{"formula": "BiTeCl", "sg": "P21/m", "xc": "derived from perturbation theory for the dielectric response (r²SCAN)", "difference between the two largest principal indices": 0.373}
{"formula": "NbSe2I2", "sg": "C2/m", "xc": "derived from perturbation theory for the dielectric response (r²SCAN)", "difference between the two largest principal indices": 0.085}
{"formula": "RhTeCl", "sg": "C2/m, monoclinic", "xc": "derived from perturbation theory for the dielectric response (r²SCAN)", "difference between the two largest principal indices": 0.196}
{"formula": "orthorhombic thallium fluoride", "sg": "Pbcm, orthorhombic", "xc": "derived from perturbation theory for the dielectric response (r²SCAN)", "difference between the two largest principal indices": 0.025}